Computed values

RbPaS3 (space group No. 194)
functional: r²SCAN+rVV10
magnetization M: 0.00 μB/atom

Li10Hg2O7 (space group Fmm2)
functional: r2SCAN meta-GGA
mass density: 4.99 g cm⁻³
decomposition energy (negative if stable): 59 meV atom⁻¹
E_coh: 3.58 eV per atom

K2CuTaS4 (space group No. 70)
functional: HSE06 hybrid DFT
ΔH_f: -1.19 eV per atom

Tl2Zn2Pt3S6 (space group No. 166)
functional: r²SCAN+rVV10
mean atomic volume: 19.9 A^3/atom

Cr3ZnC (space group No. 166)
functional: r2SCAN meta-GGA
mass density: 6.21 g cm⁻³
E_coh: 3.83 eV per atom
density of states at the Fermi energy: 0.26 per eV per atom

ordered RuPSe0.5S0.5 (space group No. 4)
functional: r2SCAN meta-GGA
magnetization M: 0.00 μB/atom

CaLa2MnO6 (space group P21/c)
functional: DFT (PBE)
mean atomic volume: 13.3 A^3/atom

KInSe2 (space group No. 122)
functional: DFT (PBE)
magnetization M: 0.00 μB/atom